{"formula": "F-covered Ru(0001) at a coverage of 7.9 F atoms/nm², starting from the clean surface", "case": "0.76 nm² slab cell", "xc": "r²SCAN+rVV10", "mean Bader charge on adsorbed F coordinated to 3 Ru at the fcc site [e]": -0.63, "average F-Ru bond length for added F at an fcc hollow site bonded to 3 Ru [Å]": 2.236}
{"formula": "atomic F adsorbed on α-cristobalite SiO2(101) with 4.9 Si-H per nm²", "case": "coverage 0.61 per nm²", "xc": "rev-vdW-DF2//r²SCAN+rVV10", "remark": "not checked against measurements; at best metastable, as a reacted form is lower in r2SCAN+rVV10; a bond of the surface opens", "adsorption energy, defined as E(adsorbate/surface) − E(surface) − E(free adsorbate) [eV]": -1.07, "adsorption energy referenced to half a gas-phase F2 molecule [eV]": 0.11}
{"formula": "non-crystalline Ga-Zn oxide of metal composition Ga:Zn = 1:2", "case": "hydroxyl's O at interstitial H (charge +1)", "xc": "LAK ΔSCF on r²SCAN geometries", "remark": "a learned potential made the glass; without the cell's charged background, about 0.2 eV higher per unit of positive charge; most sites include a lasting rearrangement of the glass", "avg. ΔBE(O 1s) (8 sites, vs. mean O BE of the defect-free film) [eV]": 1.63, "minimum ΔE_B(O 1s) over 8 sites, referenced to the mean for O in the defect-free film [eV]": 0.73, "O 1s core-level shift (CLS) from the mean O 1s BE of the defect-free film, maximum across 8 sites [eV]": 2.51}
{"formula": "carbon-depositing step CH3C* → CH3* + C* on the (211) face of iridium", "xc": "harmonic transition-state theory on optB88-vdW//rev-vdW-DF2", "remark": "the same calculation in rev-vdW-DF2 missed its lab check on barriers", "base-10 logarithm of the forward reaction rate constant in s⁻¹ at 200 °C": -2.5, "base-10 logarithm of the forward reaction rate constant in s⁻¹ at 300 °C": 0.3, "base-10 logarithm of the forward reaction rate constant in s⁻¹ at 400 °C": 2.3, "log10 of the backward rate constant in site⁻¹ s⁻¹ at 300 °C and unit coverages": 2.7}